At the HSE06 at r2SCAN's lattice level, a N-for-O substitution paired with an O-site vacancy in alpha-SnO (charge +1, C1 symmetry) shows a mean distance from N to 2 Sn neighbours (for the defect's N) of 2.147 Å.